[r2SCAN+rVV10] bare TiN(100), reaction imidazole → N2C3H3* + H* (by N-H scission, with the H going to the surface's N), 1.16 nm² cell (remark: this method missed its lab check on barriers): ΔE‡ relative to the separated reactants = -0.27 eV
[r2SCAN+rVV10] hydrogenated amorphous silicon carbonitride (SiCN:H) with 39% H (modelled as Si36N22C28H54), reaction Si-N + HF → Si-F + H-N of one molecule with one Si-N bond, at one 1.77 Å bond picked as typical, with the attacked Si bonded to 1 N and 3 C, and the leaving N to 3 Si at angles of 113° and 119° to the bond (remark: barely checked against measurements; the glass is a bond-switching model; probably about 0.2 eV too low, to judge by coupled cluster on molecules; the highest of 2 saddles): reaction barrier measured from the free molecule and the empty glass = 0.85 eV, activation energy relative to the molecule's lowest-energy state next to the bond = 1.45 eV
[HSE06-D3(BJ)//r2SCAN+rVV10] amorphous Si3N4 with 4.3 NH2 and 4.3 NH per 100 Å² of surface, reaction [C2H2N3]* + MoO2Cl2 → Cl* + [C2H2N3]MoO2Cl at a full inhibitor layer of 1,2,4-triazole (bound by triazole + NH2* → C2H2N3* + NH3; 3.4 per nm²), less one molecule per cell,, surface cell area 1.16 nm² (remark: not checked against measurements; its edge-sharing tetrahedra may be unusually reactive; one patch of a glass that a learned potential made; the slab has a lower form): ΔE‡ relative to the separated reactants = 1.35 eV, ETS − EIS, with the adsorbed state as initial state (IS) = 2.79 eV, reaction energy before product desorption, relative to the separated reactants = -0.49 eV, reaction energy from the separated reactants to the separated products = 0.37 eV
[optB88-vdW//r2SCAN+rVV10] bare Ru(0001), reaction HfCp(NMe2)3 → C11H22HfN3* + H* (by C-H scission; HfCp(NMe2)3 = (cyclopentadienyl)tris(dimethylamido)hafnium) at a full inhibitor layer of pyridine (bound by pyridine → pyridine*; 2.5 per nm²), less one molecule per cell,, 1.57 nm² cell (remark: not checked against measurements): ΔE‡ relative to the separated reactants = -1.09 eV, ETS − EIS, with the adsorbed state as initial state (IS) = 0.59 eV, ΔETS, inhibited minus uninhibited surface, each at its best site = 1.09 eV, reaction energy before product desorption, relative to the separated reactants = -1.88 eV
[ωB97M-V//r2SCAN+rVV10] amorphous SiO2 with 4.1 OH per nm², reaction O-H* + Hf(NMe2)4 → O-Hf(NMe2)3* + HNMe2 (Hf(NMe2)4 = tetrakis(dimethylamido)hafnium) at a full inhibitor layer of (3-aminopropyl)triethoxysilane (bound by APTES + H* → SiC7H18NO2* + C2H6O; 1.4 per nm²), 1.45 nm² cell (remark: not checked against measurements; from a constrained structure, not a true saddle; one patch of a glass that a learned potential made; the slab has a lower form): ΔE‡ relative to the separated reactants = -0.73 eV, ETS − EIS, with the adsorbed state as initial state (IS) = 0.14 eV
[rev-vdW-DF2//r2SCAN+rVV10] amorphous MoO3 with 4.1 × 10¹⁴ OH/cm² (model of Mo native oxide), reaction O-H* + MoO2Cl2 → O-MoO2Cl* + HCl at a full inhibitor layer of butylphosphonic acid (bound by BuPO3H2 + OH* → PC4H10O3* + H2O; 3.4 per nm²), less one molecule per cell,, surface cell area 1.46 nm² (remark: not checked against measurements; from a constrained structure, not a true saddle; one patch of a glass that a learned potential made; the products lie above the transition state; the reference layer relaxed to a lower form): ΔE‡ relative to the separated reactants = 0.09 eV, ΔETS, inhibited minus uninhibited surface, each at its best site = -0.07 eV
[optB88-vdW//r2SCAN+rVV10] hydroxylated ZrO2(-111) in the monoclinic phase, with 4.5 bridging OH/nm², reaction O-H* + Hf(NMe2)4 → O-Hf(NMe2)3* + HNMe2 (Hf(NMe2)4 = tetrakis(dimethylamido)hafnium) at a full inhibitor layer of aniline (bound by aniline + OH* → C6H6N* + H2O; 2.3 per nm²), surface cell area 1.33 nm² (remark: not checked against measurements; the top may be a constrained point on the way into the layer): ΔE‡ relative to the separated reactants = -0.92 eV, ΔETS, inhibited minus uninhibited surface, each at its best site = 1.30 eV
[rev-vdW-DF2//r2SCAN+rVV10] clean (110) facet of W, reaction Hf(MeCp)2Me(OMe) → C14H19HfO* + H* (by C-H scission; Hf(MeCp)2Me(OMe) = methoxo(methyl)bis(methylcyclopentadienyl)hafnium) at a full inhibitor layer of trimethoxy(propyl)silane (bound by Si(nPr)(OMe)3 → SiC5H13O2* + CH2O* + ½ H2; 2.0 per nm²), surface cell area 1.48 nm² (remark: not checked against measurements; the reference layer relaxed to a lower form): ΔE‡ relative to the separated reactants = 1.06 eV, ETS − EIS, with the adsorbed state as initial state (IS) = 2.08 eV, ΔETS, inhibited minus uninhibited surface, each at its best site = 3.46 eV
[rev-vdW-DF2//r2SCAN+rVV10] amorphous HfO2 with 6.7 OH/nm², reaction O-[C6H11]* + Ru(EtCp)2 → O-Ru(EtCp)* + [C6H11]EtCp (Ru(EtCp)2 = bis(ethylcyclopentadienyl)ruthenium) at a full inhibitor layer of 3-hexyne (bound by hexyne + H* → C6H11*; 2.5 per nm²), surface cell area 1.19 nm² (remark: not checked against measurements; an unconfirmed saddle; one patch of a glass that a learned potential made): ΔE‡ relative to the separated reactants = 3.01 eV, ETS − EIS, with the adsorbed state as initial state (IS) = 3.68 eV
[r2SCAN+rVV10] amorphous TiO2 with 4.1 OH per nm², reaction O-H* + MoCl5 → O-MoCl4* + HCl at a full inhibitor layer of butylphosphonic acid (bound by BuPO3H2 + OH* → PC4H10O3* + H2O; 3.4 per nm²), 1.46 nm² cell (remark: not checked against measurements; from a constrained structure, not a true saddle; one patch of a glass that a learned potential made): ΔE‡ relative to the separated reactants = 1.96 eV, ETS − EIS, with the adsorbed state as initial state (IS) = 2.70 eV, ΔETS, inhibited minus uninhibited surface, each at its best site = 2.94 eV
[r2SCAN on r2SCAN+rVV10 geometries] organosilicate glass (SiCOH) with two methyl groups to three Si (modelled as Si27C18O45H54), reaction Si-CH3 + HBr → Si-Br + CH4 of one molecule with one Si-CH3 bond, at one 1.84 Å bond picked as typical, with the attacked Si bonded to 3 O and 1 C, and the leaving C to 3 H and 1 Si at angles of 110°, 112° and 112° to the bond (remark: barely checked against measurements; the glass is a bond-switching model; probably about 0.2 eV too low, to judge by coupled cluster on molecules): reaction barrier measured from the free molecule and the empty glass = 1.68 eV, activation energy relative to the molecule's lowest-energy state next to the bond = 1.80 eV
[ωB97M-V//r2SCAN+rVV10] GaAs(110), with one OH on each top Ga and one H on each top As, etch step *Ga + *AsH2 + HCl(g) → *Ga-Cl + AsH3(g) (HCl turning AsH2 into AsH3; once the site has reacted with 1 HCl), 1.35 nm² supercell (remark: not checked against measurements; a barrierless path may exist; a higher saddle may lie on the way; a lower path may exist; a surface atom is also pulled from its site; the saddle covers only a later part of the step; the surface is metastable, as it has a lower form): saddle-point energy relative to the separated reactants = 0.29 eV